{"compound": "Hf3CuN", "space_group": "Cmcm", "method": "r²SCAN", "formation energy per atom [eV per atom]": -0.95}
{"compound": "In3AsS2", "space_group": "Immm", "method": "r2SCANh", "formation energy per atom [eV per atom]": -0.49}